## P vacancy near the interface of Al2O3 on InP(001) with In surface termination, d = 2.0 Å into InP, measured from interface 1 (Al2O3 on the upper, cation-terminated (001) face of InP)
HISS results
remark: one site in one model; includes a wider rearrangement of the stack; the same calculation in HSE06 missed its lab check
+3/+1 trap level above the InP valence band edge: 0.14 eV
+1/0 trap level above the InP valence band edge: 1.42 eV
0/-1 trap level above the InP valence band edge: 1.54 eV